First-principles data

We ran r2SCAN+rVV10 on Mo(110) [Im3̄m] covered by La₂Zr₂O₇(110) [Fd3̄m] (remark: this method missed its lab check) and found that its electronic permittivity of the film along the normal is 4.49.

When W(111) [Im3̄m] covered by YOF(011̄2) [R3̄m] is calculated with r2SCAN+rVV10 (remark: this method missed its lab check), the electronic permittivity of the film along the normal is 3.31.

We ran r2SCAN+rVV10 on Pnma SrZrO3(001) on monolayer WSe2 (remark: this method missed its lab check) and found that its electronic permittivity of the film along the normal is 4.28.

When FeCo(110) [Pm3̄m] covered by HfO₂(110) [Fm3̄m] (distorted by relaxation) is calculated with r2SCAN+rVV10 (remark: this method missed its lab check), the electronic permittivity of the film along the normal is 4.56.

When phosphorene covered by HfSiO₄(101) [I4₁/amd] is calculated with r2SCAN+rVV10 (remark: this method missed its lab check), the electronic permittivity of the film along the normal is 3.77.

We ran r2SCAN+rVV10 on Pd(110) [Fm3̄m] covered by CaF₂(110) [Fm3̄m] (remark: this method missed its lab check) and found that its electronic permittivity of the film along the normal is 2.21.

We ran r2SCAN+rVV10 on Aea2 Si2CN4(100) on Im-3m Fe(110) (remark: this method missed its lab check) and found that its electronic permittivity of the film along the normal is 2.89.

We ran r2SCAN+rVV10 on NiSi(001) [Pnma] covered by HfO₂(100) [Pca2₁] (remark: this method missed its lab check) and found that its electronic permittivity of the film along the normal is 4.63.

We ran r2SCAN+rVV10 on Mo(110) [Im3̄m] covered by AlN(101̄0) [P6₃mc] (remark: this method missed its lab check) and found that its electronic permittivity of the film along the normal is 4.20.

When CoSi₂(111) [Fm3̄m] covered by Y₂SiO₅(201̄) [C2/c] is calculated with r2SCAN+rVV10 (remark: this method missed its lab check), the electronic permittivity of the film along the normal is 3.34.

We ran r2SCAN+rVV10 on Pd(100) [Fm3̄m] covered by MgO(100) [Fm3̄m] (remark: this method missed its lab check) and found that its electronic permittivity of the film along the normal is 3.02.

When NiSi₂(111) [Fm3̄m] covered by C(111) [Fd3̄m] is calculated with r2SCAN+rVV10 (remark: this method missed its lab check), the electronic permittivity of the film along the normal is 5.86.

We ran r2SCAN+rVV10 on WSi₂(001) [I4/mmm] covered by HfZrO₄(001) [P1̄] (remark: this method missed its lab check) and found that its electronic permittivity of the film along the normal is 4.52.

We ran r2SCAN+rVV10 on Fe(110) [Im3̄m] covered by ZrSiO₄(110) [I4₁/amd] (remark: this method missed its lab check) and found that its electronic permittivity of the film along the normal is 3.83.

When Rh(100) [Fm3̄m] covered by LaAlO₃(011̄2) [R3̄c] is calculated with r2SCAN+rVV10 (remark: this method missed its lab check), the electronic permittivity of the film along the normal is 4.44.

We ran r2SCAN+rVV10 on Fm-3m HfO2(111), distorted by relaxation, on Fm-3m Pd(111) (remark: this method missed its lab check) and found that its electronic permittivity of the film along the normal is 4.82.

When NiAl(110) [Pm3̄m] covered by ZrO₂(110) [Fm3̄m] (distorted by relaxation) is calculated with r2SCAN+rVV10 (remark: this method missed its lab check), the electronic permittivity of the film along the normal is 5.11.

We ran r2SCAN+rVV10 on P-1 HfZrO4(001) on Fm-3m Ni(110) (remark: this method missed its lab check) and found that its electronic permittivity of the film along the normal is 4.52.

When WC(101̄0) [P6̄m2] covered by LaLuO₃(100) [Pnma] is calculated with r2SCAN+rVV10 (remark: this method missed its lab check), the electronic permittivity of the film along the normal is 4.44.

When Mo(110) [Im3̄m] covered by LaOF(101) [P4/nmm] is calculated with r2SCAN+rVV10 (remark: this method missed its lab check), the electronic permittivity of the film along the normal is 3.42.

We ran r2SCAN+rVV10 on Pm-3m LaAlO3(110) on Fm-3m ZrN(100) (remark: carriers leaked into the film; this method missed its lab check) and found that its electronic permittivity of the film along the normal is 4.48.

We ran r2SCAN+rVV10 on NiSi(011) [Pnma] covered by AlGaN₂(010) [Pmc2₁] (remark: this method missed its lab check) and found that its electronic permittivity of the film along the normal is 4.75.

When RuO₂(100) [P4₂/mnm] covered by Ca(OH)₂(0001) [P3̄m1] is calculated with r2SCAN+rVV10 (remark: this method missed its lab check), the electronic permittivity of the film along the normal is 2.49.

When P-3m1 La2O3(0001) on Fm-3m Au(100) is calculated with r2SCAN+rVV10 (remark: this method missed its lab check), the electronic permittivity of the film along the normal is 4.42.